Calculated properties

At the r2SCAN+rVV10 level, Hf<sub>2</sub>NbO<sub>6</sub>Br (space group Ama2, No. 40) shows a volumetric mass density of 6.73 g/cm3 and an E<sub>coh</sub> of 7.07 eV/atom.